DFT results

At the DFT-PBEsol level, SrLaCuO4 in Cmmm, #65 shows an electronic DOS in a window of about ±0.4 eV centered on the Fermi energy of 0.255 states/eV per atom.